Compound  Symmetry  Case  Method  Remark  Result  expt.
CoSbF6  P3, #143  -  r²SCAN+U+rVV10  -  E_form -2.39 eV per atom  -
ZnV4S8  F-43m, #216  -  r2SCAN  -  total magnetic moment per atom 0.46 μB/atom  -
InNbTe3  P-1, #2  -  r²SCAN+rVV10  -  theoretical density 6.30 g cm⁻³; E_compound − E_competing phases 28 meV atom⁻¹; cohesive energy 3.86 eV per atom; density of states at the Fermi energy 0.38 per eV per atom  -
CaTaWC  P4/nmm  -  r2SCAN  -  calculated band gap 0.00 eV  -
In2RuO6  P212121, #19  -  r2SCAN  -  cell volume per atom 12.2 Å³ per atom  -
V3Si4O10F2  C2/m, #12  -  HSE06  -  calculated band gap 3.58 eV  -
Mn4BeAlB4  Pmmm, #47  -  r2SCAN  -  maximum local moment m_max 2.38 μ_B; saturation magnetic polarisation J_s 0.00 T; Fermi-level spin polarization magnitude 0.00 %; ferromagnetic stabilization energy relative to the lowest competing magnetic order -93 meV per magnetic atom  -
PdZrF8  P4/mmm, #123  -  r²SCAN+rVV10  -  E_form -2.44 eV per atom  -
Ti3W6Co  P4/mmm  -  r2SCAN  -  cell volume per atom 15.4 Å³ per atom  -
Ti6Cr6SnGe5  P21/m  -  r2SCAN  -  theoretical density 6.33 g cm⁻³; E_compound − E_competing phases 75 meV atom⁻¹; cohesive energy 4.35 eV per atom; density of states at the Fermi energy 0.51 per eV per atom  -
Sc3InN4  P4/nmm  -  r2SCAN  -  E_form -1.61 eV per atom  -
MnSnO4(11-1) surface  P21/c, #14  -  r²SCAN+U  -  surface energy per unit area 1.24 J/m2  -
Na2CdGeS4  Pmn21  -  r²SCAN+rVV10  -  theoretical density 3.01 g cm⁻³; cohesive energy 3.40 eV per atom  -
Fe3AgAl2B3  Cmcm, #63  -  PBEsol  -  modulus of elasticity in shear 96 GPa; Young's modulus E 244 GPa  -
HfInGa2  P4/mmm, #123  -  r2SCAN  -  E_form -0.28 eV per atom  -
LiHgIn3Bi4  P-43m  start: HSE06  G₀W₀@HSE06 with spin-orbit coupling  -  class margin from G₀W₀ quasiparticle energies 2.18 eV; E_inv (G0W0, negative for inverted bands) -2.18 eV; persistent inversion energy in the single-shot GW approximation -2.18 eV  -
Ti3PtP2  Imm2, #44  -  r²SCAN+rVV10  -  total magnetic moment per atom 0.00 μB/atom  -
Na8GeO3N2  P1, #1  -  r2SCAN  -  total magnetic moment per atom 0.00 μB/atom  -
Bi2ZrO5  P1, #1  -  r²SCAN+rVV10  -  E_form -2.19 eV per atom  -
Cu3VS3  P1, #1  -  r²SCAN+rVV10  the magnetic order is undecided  total magnetic moment per atom 0.14 μB/atom  -
TaNbMn4Sn2  P4/mmm  (100) surface  r2SCAN  -  surface energy per unit area 1.43 J/m2  -
Mn19Pb4As10  P-3m1, #164  -  r2SCAN  -  K_0 59 GPa  -
hexagonal gadolinium(III) oxide  P-3m1, #164  -  r2SCAN  -  theoretical density 8.48 g cm⁻³; cohesive energy 7.00 eV per atom  Gd2O3 (Ia-3): density = 7.4 g/cm³ (approximate)
La2CuTiO6  P2/c, #13  -  HSE06  -  total magnetic moment per atom 0.00 μB/atom  -